Zr2MnRh (P4/mmm) by PBEsol -> formation energy per atom -0.50 eV per atom
TaPd₃ (Pmmn), (100) surface, 9.1 Å thick film by rev-vdW-DF2 -> density of states N(E) averaged over approximately E_F ± 0.2 eV 0.706 states/eV per atom
SiSe (silicon monoselenide) (Cmc2₁), two-dimensional structure, 3 layers thick by PET-OMAD-S+D3(BJ) (machine-learned potential) (remark: doubtful) -> cleaving energy 0.54 J/m2
ZrS₂ (zirconium(IV) sulfide) (Fd3̄m) by PET-OMAD-S (machine-learned potential) -> G_VRH 27.79 GPa, Hill-averaged Young's modulus 68.58 GPa, C11 69.49 GPa, C12 29.71 GPa, C44 34.77 GPa, polycrystalline Poisson's ratio ν (Hill average) 0.234